Within HSE03, PdPtNi4B2 (Pm) is found to have a density of states within about 0.4 eV of the Fermi level of 0.448 states/eV per atom.
Within OFR2, the point defect Pt_Ni in Hf3Fe2Ni (P4/mmm) (1/4 substitution) (remark: doubtful: the average over energy may be far from the value at the Fermi level itself, and can even change the other way) is found to have a density of states within about 0.4 eV of the Fermi level of 0.770 states/eV per atom.
Zr2AuHg (Fmmm) was studied in SOGGA, where its density of states within about 0.4 eV of the Fermi level equals 0.945 states/eV per atom.
Sc2IrNi2Pt (C2/m) was studied in PBEsol, where its density of states within about 0.4 eV of the Fermi level equals 0.878 states/eV per atom, its shear modulus (Hill average) equals 79.36 GPa, its Young's modulus (Hill average) equals 209.1 GPa, its highest zone-centre vibration of the computed cell equals 331.5 cm⁻¹, its Poisson's ratio (Hill average) equals 0.318 and its longitudinal speed of sound in a polycrystal equals 5.181 km/s.
Within v2-sregTM, Sc3Ir2NiSn3 (P-62m) (remark: doubtful) is found to have a density of states within about 0.4 eV of the Fermi level of 0.307 states/eV per atom.
Within LAK, HfZrAl4 (F-43m) is found to have a density of states within about 0.4 eV of the Fermi level of 0.314 states/eV per atom.
LuPd2Au2 (C2/m) was studied in HSE06, where its density of states within about 0.4 eV of the Fermi level equals 0.346 states/eV per atom.
Within MS-PBEl, the point defect As_Se (site 5 of 8) in Pt5Se8Te2 (P3m1) (1/24 substitution) is found to have a density of states within about 0.4 eV of the Fermi level of 0.274 states/eV per atom.